Calculated properties

otherwise hydrogen-covered silicon (110) face, band of the Ge-Cl stretch of Cl bonded to Ge (one mode per cell) at the reacting site before the step Cl* + H* → HCl(g) (at two top atoms that face each other across a trough (Ge-Cl and Ge-H)), A_cell = 1.3 nm²
functional: PBEsol
remark: not checked against measurements; rough, from few k-points
integrated IR absorption intensity per cell, summed over both in-plane polarisations: 40 km/mol

α-quartz SiO2(0001) with 9.7 geminal silanols per nm², band of the symmetric C-H stretch of CH3 bonded to Si (3 modes per cell) at the reacting site after the step O-H* + SiMe3(NMe2) → O-SiMe3* + HNMe2, 1.4 nm² cell
functional: rev-vdW-DF2
remark: not checked against measurements; the product may have lower forms
out-of-plane IR intensity per cell: 3.3 km/mol

β-Si₃N₄(0001) with 6.0 NH₂/nm² and 6.0 NH/nm², band of the rock of CH3 bonded to C (the 2nd highest in wavenumber of 4 such; 4 modes per cell) at the reacting site after the step N-H* + Mo(NtBu)2(NMe2)2 → N-Mo(NtBu)2(NMe2)* + HNMe2, A_cell = 1.5 nm²
functional: PBEsol
remark: not checked against measurements; the product may have lower forms
out-of-plane IR intensity per cell: 0.4 km/mol

amorphous InGaZnO₄ surface with 6.9 OH groups per nm², band of the O-H stretch of hydrogen-bonded OH bonded to Hf and In (one mode per cell) at the reacting site before the step O-HfCl3* + H2O → O-HfCl2(OH)* + HCl (earlier: HfCl4 binds at O-H and loses Cl as HCl), A_cell = 1.2 nm²
functional: PBEsol
remark: not checked against measurements; one small patch, and a learned potential made the glass; other bonds also changed, which the equation doesn't show
out-of-plane IR intensity per cell: 480 km/mol

hydroxyl-covered (0001) face of alpha-Al₂O₃ with 15.3 bridged OH groups/nm², band of the symmetric Si-C stretch of CH3 bonded to Si (one mode per cell) at the reacting site before the step O-SiMe3* + TiCl4 → O-TiCl3* + SiMe3Cl (earlier: SiMe3(NMe2) binds at O-H and loses NMe2 as HNMe2), A_cell = 1.4 nm²
functional: PBEsol
remark: not checked against measurements
out-of-plane IR intensity per cell: 5.7 km/mol

clean Ir(111), band of the symmetric W-Cl stretch of Cl bonded to Ir and W (one mode per cell) at the reacting site after the step WCl5 → WCl4* + Cl*, A_cell = 1.0 nm²
functional: rev-vdW-DF2
remark: not checked against measurements; the product may have lower forms
out-of-plane IR intensity per cell: 0.7 km/mol

bare β-Ga2O3(010), band of the skeletal bend at N bonded to two C and two Ga (mixed with the Ga-N stretch of N bonded to two C and two Ga; skeletal bend at Ga bonded to N and three O; one mode per cell) at the reacting site after the step SiMe3(NMe2) → SiMe3* + NMe2*, 1.4 nm² cell
functional: r2SCAN+rVV10
remark: not checked against measurements; the product may have lower forms
out-of-plane IR intensity per cell: 15 km/mol

amorphous HfO₂ surface with 6.7 OH groups per nm², band of the bend of OH bonded to two Hf (the highest in wavenumber of 4 such; one mode per cell) at the reacting site after the step O-H* + MoO2Cl2 → O-MoO2Cl* + HCl, A_cell = 1.2 nm²
functional: PBEsol
remark: not checked against measurements; one small patch, and a learned potential made the glass; the product may have lower forms; rough, from few k-points
integrated IR absorption intensity per cell, summed over both in-plane polarisations: 59 km/mol

hydroxylated bixbyite In2O3(111), with 3.4 bridging OH per nm², band of the symmetric Mo-O stretch of O bonded to In and Mo (one mode per cell) at the reacting site after the step O-H* + MoO2Cl2 → O-MoO2Cl* + HCl, 1.8 nm² cell
functional: r2SCAN+rVV10
remark: not checked against measurements; the product may have lower forms
out-of-plane IR intensity per cell: 90 km/mol

clean W(110), band of the C-C stretch of CH bonded to two C and W (mixed with the bend of CH bonded to two C and W; the higher in wavenumber of 2 such; 2 modes per cell) at the reacting site after the step RuCp2 → Ru(C5H5)* + C5H5*, A_cell = 1.1 nm²
functional: rev-vdW-DF2
remark: not checked against measurements; the product may have lower forms
out-of-plane IR intensity per cell: 0.2 km/mol

hydroxylated wurtzite ZnO(0001), with 5.6 bridging OH per nm², band of the bend of OH bonded to Mo and Zn (mixed with the Mo-O stretch of OH bonded to Mo and Zn; the lower in wavenumber of 2 such; one mode per cell) at the reacting site after the step O-H* + MoO2Cl2 → O-MoO2Cl* + HCl, 1.1 nm² cell
functional: PBEsol
remark: not checked against measurements; the slab has an unscreened polarization field; the product may have lower forms; rough, from few k-points
integrated IR absorption intensity per cell, summed over both in-plane polarisations: 66 km/mol

clean Mo(110), band of the bend of SiH bonded to four Mo (the lower in wavenumber of 2 such; one mode per cell) at the reacting site after the step SiH2Cl* → SiH2* + Cl* (earlier: SiH2Cl2 dissociates at its bond to Cl), A_cell = 1.1 nm²
functional: r2SCAN+rVV10
remark: not checked against measurements; the product may have lower forms
out-of-plane IR intensity per cell: 0.0 km/mol